Calculated properties

Compound, Symmetry, Case, Theory, Remark, Result
monoclinic HfO2, -, "vacancy on the O sublattice paired with Hf-site Ba, O site with Hf coordination number 3 and average bond distance 2.08 Å, supercell moment 0 μB for charge +2, 1 μB for charge +1", HSE06, "one charge is never the lowest (negative U); one vibration describes it poorly; the host also self-traps holes; such barriers missed their lab check, and real ones can be far lower", classical capture barrier from the configuration-coordinate curves (hole capture at charge +1) 0.46 eV
A-type La2O3, -, "La-site Co, overall spin moment 3 μB when the defect charge is -1, 2 μB when it is -2, metastable arrangement when it is -1", DD-r2SCAN, "it has rearranged away from the named sites; a real capture probably passes through an excited state; the carrier changes its orbital on the way; one vibration describes it poorly; from an extrapolated curve; such barriers missed their lab check, and real ones can be far lower", classical capture barrier from the configuration-coordinate curves (electron capture at charge -1) 0.04 eV; Marcus capture barrier (electron capture at charge -1) 0.03 eV
bixbyite In2O3, Ia-3, "H in an interstitial position paired with O-site N, overall spin moment 1 μB when the defect charge is +3, 0 μB when it is +2, metastable arrangement when it is +2", DD-r2SCAN, "it has rearranged away from the named sites; one charge is never the lowest (negative U); the pair isn't bound at some charges; from an extrapolated curve; such barriers missed their lab check, and real ones can be far lower", classical capture barrier from the configuration-coordinate curves (electron capture at charge +3) 0.00 eV
monoclinic Ga2O3, -, "Ga-site Co, Ga site with O coordination number 6 and average bond distance 2.00 Å, supercell moment 1 μB for charge +1, 0 μB for charge 0", r2SCAN, "the spin is unsure; a lower electronic state was found; such barriers missed their lab check, and real ones can be far lower", classical capture barrier from the configuration-coordinate curves (electron capture at charge +1) 1.10 eV; Marcus capture barrier (electron capture at charge +1) 1.22 eV
cubic Y2O3, Ia-3, "Zn on Y's site, on the Y site with 6 O neighbours at a mean 2.28 Å, net spin 1 μB at charge 0 and 0 μB at charge -1", r2SCAN, "the same atoms are lower as another defect; such barriers missed their lab check, and real ones can be far lower", classical capture barrier from the configuration-coordinate curves (electron capture at charge 0) 2.38 eV
HfZrO4, Pc, "C on O's site next to interstitial H, on the O site with 1 Hf + 2 Zr neighbours at a mean 2.11 Å, net spin 0 μB at charge +1 and 1 μB at charge 0", HSE06, "a lower electronic state was found; one charge is never the lowest (negative U); the carrier changes its orbital on the way; one vibration describes it poorly; the host also self-traps holes; such barriers missed their lab check, and real ones can be far lower", classical capture barrier from the configuration-coordinate curves (hole capture at charge 0) 0.24 eV
4H-SiC, -, "C self-interstitial paired with C-site S, at the h site of C, total magnetic moment 1 μ_B for q = +1 and 0 μ_B for q = 0, metastable configuration for q = 0", r2SCAN, "such barriers missed their lab check, and real ones can be far lower", classical capture barrier from the configuration-coordinate curves (electron capture at charge +1) 1.30 eV; Marcus capture barrier (electron capture at charge +1) 0.34 eV; Marcus capture barrier (hole capture at charge 0) 0.29 eV
rutile SnO2, P42/mnm, "vacancy of Sn, net spin 1 μB at charge -3 and 0 μB at charge -4", DD-r2SCAN, "an unsure charge correction; the carrier changes its orbital on the way; from an extrapolated curve; such barriers missed their lab check, and real ones can be far lower", classical capture barrier from the configuration-coordinate curves (hole capture at charge -4) 0.72 eV
c-Si, -, "substitutional Te dopant paired with a substitutional B dopant, M_tot = 0 μ_B at q = +1, M_tot = 1 μ_B at q = 0", HISS, "depends on the cell's size; from an extrapolated curve; such barriers missed their lab check, and real ones can be far lower", classical capture barrier from the configuration-coordinate curves (electron capture at charge +1) 0.06 eV
hexagonal GaN, -, "F in an interstitial position paired with N-site P, overall spin moment 0 μB when the defect charge is +3, 1 μB when it is +2, metastable arrangement when it is +2", HISS, "it has rearranged away from the named sites; one charge is never the lowest (negative U); such barriers missed their lab check, and real ones can be far lower", classical capture barrier from the configuration-coordinate curves (hole capture at charge +2) 0.62 eV
monoclinic InGaZnO4, P2/m, "vacancy on the Ga sublattice paired with Ga-site Si, ordered cation arrangement, net magnetization 1 μB (q = +1), 0 μB (q = 0)", HISS, "one charge is never the lowest (negative U); such barriers missed their lab check, and real ones can be far lower", classical capture barrier from the configuration-coordinate curves (electron capture at charge +1) 0.01 eV; Marcus capture barrier (electron capture at charge +1) 0.01 eV; Marcus capture barrier (hole capture at charge 0) 0.04 eV
sinoite (Si2N2O), -, "Si-site Mn, M_tot = 4 μ_B at q = -1, M_tot = 5 μ_B at q = -2", HSE06, "from an extrapolated curve; such barriers missed their lab check, and real ones can be far lower", classical capture barrier from the configuration-coordinate curves (hole capture at charge -2) 1.74 eV
α-Al2O3, -, "vacancy on the O sublattice paired with Al-site Y, M_tot = 1 μ_B at q = +3, M_tot = 0 μ_B at q = +2", r2SCAN, "one charge would lose its carrier to a band; from an extrapolated curve; such barriers missed their lab check, and real ones can be far lower", classical capture barrier from the configuration-coordinate curves (hole capture at charge +2) 0.51 eV; Marcus capture barrier (hole capture at charge +2) 0.52 eV
α-quartz SiO2, P3221, "Si-site P paired with Si-site B, overall spin moment 0 μB when the defect charge is 0, 1 μB when it is -1, metastable arrangement when it is 0", HSE06, "one charge is never the lowest (negative U); from an extrapolated curve; such barriers missed their lab check, and real ones can be far lower", classical capture barrier from the configuration-coordinate curves (electron capture at charge 0) 0.88 eV; Marcus capture barrier (electron capture at charge 0) 0.79 eV; Marcus capture barrier (hole capture at charge -1) 0.90 eV
tetragonal SrTiO3, I4/mcm, "Hg on Ti's site, net spin 1 μB at charge +1 and 0 μB at charge 0, in a metastable form at charge +1", HSE06, "one charge is never the lowest (negative U); depends on the cell's size; may include a distortion of the host itself; from an extrapolated curve; such barriers missed their lab check, and real ones can be far lower", classical capture barrier from the configuration-coordinate curves (hole capture at charge 0) 0.00 eV
monoclinic ZrO2, P21/c, "O-site N, 3-fold Zr-coordinated O site, mean distance 2.09 Å, total magnetic moment 0 μB for q = +3 and 1 μB for q = +2, metastable configuration for q = +2", HISS, "one charge is never the lowest (negative U); the spin is unsure; a lower electronic state was found; the carrier changes its orbital on the way; one vibration describes it poorly; from an extrapolated curve; such barriers missed their lab check, and real ones can be far lower", classical capture barrier from the configuration-coordinate curves (electron capture at charge +3) 0.06 eV